{"compound": "*SiH2I2 → *SiHI2 + *H on the Co/Si-terminated CoSi2(110) facet", "method": "rev-vdW-DF2", "remark": "this method missed its lab check; it probably has a faster way to split; no saddle was found on the path", "energy of the proposed path's top above the adsorbed reactant [eV]": 0.21, "energy of the proposed path's top relative to the gas-phase reactant [eV]": -0.76}
{"compound": "star-C4 adsorbed on Mo(110)", "system": "star-C4: three bare carbon atoms around a fourth", "method": "optB88-vdW//rev-vdW-DF2", "remark": "the same calculation in rev-vdW-DF2 missed its lab check", "formation energy (against CH4(g) and H2(g)) [eV]": 5.83}